HSE06+D3(BJ) run on twofold-coordinated O with a dangling bond (bonded to two Hf) near the a-HfO2/monolayer-WS2 interface, 1.2 Å into the amorphous HfO2 from interface 2 (remark: one site in one model; shallow levels aren't counted; the defect moves or rebonds away from this site) finished: most stable charge state for EF at the valence band maximum of monolayer WS2 = 1 e, ground-state defect charge q with εF at the monolayer WS2 conduction-band minimum = -1 e